Compound; Space group; Functional; Remark; Energy of mixing ΔE_mix (reference states: In3Ga2P4Sb and In3Ga2As4Sb, both in space group R3m) [meV per atom]
monoclinic In6Ga4As5P3Sb2; Cm; MS0; doubtful: it includes the strain energy of another functional's geometry; 6.664